First-principles data

| Crystal | Symmetry | Functional | Undoped Seebeck coefficient with scattering by density of states (300 K) [μV/K] | Undoped Seebeck coefficient with scattering by density of states (600 K) [μV/K] | Undoped Seebeck coefficient with scattering by density of states (900 K) [μV/K] |
|---|---|---|---|---|---|
| monoclinic Bi2Ge3S6 | C2/m, monoclinic | HSE06 + SOC | -63 | -203 | -182 |